Computed values

Sr vacancy in Sr2Zr7O16 (R-3) was studied in hybrid DFT (HSE06) (remark: further charges may be stable), where its transition level above valence band (+1/-2) equals 1.38 eV and its transition level below conduction band (+1/-2) equals 4.29 eV.